DFT results

Formula & Space group & System & lab value & Method & Calculated minimum direct band gap [eV] \\
\hline
monoclinic Pb$_{7}$Bi$_{4}$Se$_{13}$ & C2/m, monoclinic & on the r2SCAN+rVV10 structure & band gap = 0.29 eV (monoclinic) & evGW0 & 1.02 \\
aluminium nitride & - & on the r2SCAN structure & band gap = 6.23 eV (300 K) & HLE17 & 4.85 \\